DFT results

Formula	Case	Theory	Remark	Average length of the stretching bonds [Å]	Axial component of the bond's Cartesian interatomic force constant [eV/Å²]
amorphous SiO2 with 4.1 OH per nm²	band of the antisymmetric Si-O stretch of O bonded to two Si (the higher in wavenumber of 2 such; one mode per cell) at the reacting site after the step O-H* + O-Si(nPr)Cl2* → (O)2Si(nPr)Cl* + HCl (earlier: Si(nPr)Cl3 binds at O-H and loses Cl as HCl), 1.5 nm² cell	r2SCAN+rVV10	one small patch, and a learned potential made the glass; the product may have lower forms	1.630	24.9